Sc2VAsO8 (space group Amm2) was studied in evGW0@r²SCAN, where its photon energy at which the absorption coefficient reaches 10 μm⁻¹ equals 6.826 eV, its optical reflectivity at a wavelength of 589 nm equals 8.721 %, its refractive index n (λ = 589 nm) equals 1.838, its Im(ñ) at 589 nm equals 0.000, its refractive index n (λ = 193 nm) equals 2.310 and its Im(ñ) at 193 nm equals 0.012.
MgC2 (magnesium acetylide) (space group P4_2/mnm, no. 136) was studied in DFT-LDA, where its photon energy at which the absorption coefficient reaches 10 μm⁻¹ equals 4.526 eV, its optical reflectivity at a wavelength of 589 nm equals 16.06 %, its refractive index n (λ = 589 nm) equals 2.337, its Im(ñ) at 589 nm equals 0.000, its refractive index n (λ = 193 nm) equals 1.713 and its Im(ñ) at 193 nm equals 2.104.